Simulation summary

According to r2SCAN+rVV10, Tl5Br2Cl3 [C2/m] has an energy above hull (E_hull) of 47 meV per atom, an E_coh per atom of 2.93 eV/atom, a theoretical density of 6.41 g/cc and a formation energy E_f calculated with spin–orbit coupling (SOC) of -0.978 eV/atom.
At the r2SCAN meta-GGA level, La5Pt2Si2 [Cmce] shows a density of electronic states at εF of 0.90 per eV per atom.
At the r2SCAN+U level, CoZnF4 [C2/c] shows an absolute value of the nuclear quadrupole coupling constant of cobalt of 65.3 MHz and a highest-frequency Co NQR line of 13.7 MHz.
According to r2SCAN+U, CrF3 [R-3c] has a me* in the ab plane of 1.9 m_e and an electron m* (∥ c) of 1.6 m_e.